AsGaIn2P2 (Imm2, no. 44) by r2SCAN+D3(BJ) => calculated largest energy gap near the Fermi level 1.194 eV, calculated occupied-unoccupied gap 1.194 eV
TiCrC2 (titanium chromium carbide) (R-3m, no. 166), (10-10)-oriented surface, film thickness 3.4 Å by r2SCAN meta-GGA (remark: doubtful) => mean density of states in a window of roughly ±0.2 eV centred on E_F 0.762 states/eV per atom
SrNiO2 (strontium nickel oxide) (Cmcm, no. 63), (0 0 1)-oriented surface, film thickness 7.4 Å by DFT (PBEsol) => total magnetic moment per atom 0.25 μB/atom
TiSi (Cmmm) by DFT (PBE) => mean density of states in a window of roughly ±0.2 eV centred on E_F 0.597 states/eV per atom
ScNi2 (Fd-3m), Ca substituting for Sc, 1 in 8 by DFT (PBEsol) => unit cell dimension a 6.842 Å, average distance from the impurity site to the 16 nearest atoms 2.909 Å, relative variation of the volume per atom 1.383 %
iron monoboride (FeB) (I4_1/amd, no. 141), (1 1 0)-oriented surface, film thickness 5.1 Å by r2SCAN meta-GGA => total magnetic moment per atom 0.97 μB/atom
Sn3GeSi2N8 (Imm2), neutral Sn vacancy (6-fold site), 28-atom cell, from the pure elements by DFT (PBEsol) => energy of formation 6.86 eV
germanium (Ge) (P6_3/mmc, no. 194), (0001)-oriented surface, film thickness 12.4 Å by WC (remark: doubtful: it includes the strain energy of another functional's geometry) => specific surface energy 0.51 J/m2; vs experimental value: Ge (Fd-3m): surface energy = 1.06 J/m² ({111} implied)
In2GaAl3N6 (indium gallium aluminum nitride) (P31m, no. 157) by r2SCAN meta-GGA => ε(0) 9.7
GeSiTi (P2_1/c, no. 14), (0 1 0)-oriented surface, film thickness 7.3 Å by DFT (PBE) (remark: doubtful: it includes the strain energy of another functional's geometry) => specific surface energy 1.77 J/m2
RhCoAs (rhodium cobalt arsenide) (Pnma, no. 62), (0 1 0)-oriented surface, film thickness 5.7 Å by DFT (PBE) => average nearest-neighbor distance 2.379 Å, film thickness measured between the outermost atomic centers 4.056 Å, shortest interatomic distance d_min 2.318 Å
Bi2SSeTe (R3m, no. 160), 2D form, 2 layers thick by PBE+D3 => calculated energy band gap 0.51 eV
BaFe2O8P2 (P-1, no. 2), (1 0 0)-oriented surface, film thickness 8.1 Å by vdW-DF-C09 => electron affinity χ 4.25 eV
O4PV (I-4, no. 82) by DFT (PBE) => E_f -2.17 eV per atom
Bi2Te3-type indium sesquitelluride (R-3m, no. 166), 2D form, 2 layers thick by PBE+D3(BJ) => average nearest-neighbor distance 2.936 Å, distance between the outermost atomic planes 16.28 Å, mean interlayer spacing ⟨d⟩ 9.372 Å
Fe3W intermetallic (Fm-3m, no. 225) by DFT (PBEsol) => mean density of states in a window of roughly ±0.4 eV centred on E_F 0.888 states/eV per atom, spin polarization P close to the Fermi level 1.57 %, Voigt–Reuss–Hill shear modulus 78.77 GPa, polycrystalline Young's modulus (Hill) 213.5 GPa, highest Gamma-point phonon wavenumber of the calculated cell 250.7 cm^-1, largest on-site spin moment 2.492 μ_B
Na5C3N6 (Im-3m), neutral N vacancy, 28-atom cell by DFT (PBE) => average nearest-neighbor outward relaxation at the defect site -0.263 Å, largest displacement of a host atom 0.320 Å
cubic dititanium carbide, (0 0 1)-oriented surface, film thickness 8.6 Å by DFT (PBE) (remark: doubtful: it includes the strain energy of another functional's geometry) => specific surface energy 1.92 J/m2
VTaC2 (vanadium tantalum carbide) (R-3m, no. 166), Nb at the Ta position (Nb_Ta), sublattice concentration 1/7 by MACE-MPA-0 (machine-learned potential) => substitution energy E_sub 0.29 eV
BiSSbTe2 (R3m, no. 160), 2D form, 2 layers thick by PBE+D3 (remark: doubtful) => ionization potential 5.83 eV
monoclinic gallium monotelluride (C2/m, no. 12), 2D form, 2 layers thick by r2SCAN+D3(BJ) => electron affinity χ 3.85 eV
SSeTa (P6_3mc, no. 186), 2D form, 2 layers thick by vdW-DF-C09 => mean density of states in a window of roughly ±0.2 eV centred on E_F 0.795 states/eV per atom
GeSi2C2Sn (Cm), (010) surface, 6.9 Å film by r2SCAN meta-GGA => electron affinity χ 4.56 eV
ferroelectric orthorhombic zirconium(IV) oxide by HSE06@PBE => calculated energy band gap 5.89 eV; vs experimental value: ZrO2 (phase not stated): band gap = 5.83 eV
half-Heusler CoSbZr, neutral H in an interstitial position (H_i), simulation box of 24 atoms by DFT (PBEsol) => calculated largest energy gap near the Fermi level 0.940 eV, calculated occupied-unoccupied gap 0.000 eV
ordered WGe0.5Si1.5 (Amm2, no. 38), (0 1 0)-oriented surface, film thickness 9.1 Å by rev-vdW-DF2 => calculated energy band gap 0.00 eV
BiSb3Te6, neutral Sb-on-Te antisite defect (SbTe) (site 2 of 6) in a sheet, simulation box of 20 atoms by DFT-LDA (remark: doubtful) => vacuum work function 5.16 eV
fluorite-type AuGa2, (1 1 1)-oriented surface, film thickness 14.3 Å by DFT (PBEsol) (remark: doubtful: it includes the strain energy of another functional's geometry) => specific surface energy 0.76 J/m2
cubic disilver oxide (Pn-3m, no. 224), (1 1 1)-oriented surface, film thickness 11.1 Å by PBE+D3(BJ) => ionization potential 4.97 eV
ordered W0.5Mo0.5Se0.5Te1.5 (P3m1, no. 156), neutral Mo-on-W antisite defect (MoW), relative to the pure elements, supercell of 24 atoms by r2SCAN meta-GGA (remark: doubtful: it includes the strain energy of another functional's geometry) => energy of formation -0.59 eV
MgCdSTe (P3m1), (11-20) surface, 8.6 Å film by HSE06@PBE => calculated E_g^dir 2.692 eV
Mg2ZnO3 (Immm), (001) surface, 4.5 Å film by DFT (PBEsol) => average nearest-neighbor distance 2.075 Å, film thickness measured between the outermost atomic centers 2.984 Å, shortest interatomic distance d_min 2.036 Å